Compound & Symmetry & Case & Method & Electron affinity [eV] \\
\hline
chalcopyrite AgGaSe₂(110) & No. 122 & film 6.3 angstroms in thickness & PBE0@PBE & 3.9 \\
wurtzite HgSe & P63mc & (11-20) surface, 6.5 Å film & DFT (LDA) & 4.6 \\
Li₂HCl(112̄0) & No. 166 & film 11.6 angstroms in thickness & DFT-PBE & 1.8 \\
hexagonal-diamond Ge(112̄0) & - & H-capped slab of thickness 8.0 Å & PBEsol+D3(BJ) & 3.0 \\